[r²SCAN ΔSCF] 2H-tungsten disulphide (space group P6_3/mmc), complex formed by Nb substituting for W and N substituting for S, 2H polytype, at the measured lattice, charge 0, atom: W with 1 N at 2.00 Å and 5 S at 2.40 to 2.43 Å, 2.0 Å from the defect (remark: such values missed their lab check, which had only other elements): W 4f core-level binding energy shift from the defect-free crystal = -0.15 eV, initial-state W 4f binding-energy shift with respect to the pristine crystal = -0.13 eV, final-state relaxation contribution to the W 4f BE shift from the perfect-lattice value = -0.02 eV
[HSE06 ΔSCF on HSE06+D3(BJ) geometries] a-HfO2 on monolayer WSe2, W atom (bonded to 5 Se at 2.49 to 2.53 Å and 2 W at 3.09 to 3.11 Å; 2.5 Å from the defect's centre; 3.1 Å into the monolayer WSe2 from the other interface) at a Se vacancy (charge 0; 1.6 Å into the monolayer WSe2 from the interface) in a stack (remark: atoms' shifts narrowly missed their lab check; one small model of the interface): EB(W 4f, with defect) − EB(W 4f, same atom without defect) = 0.01 eV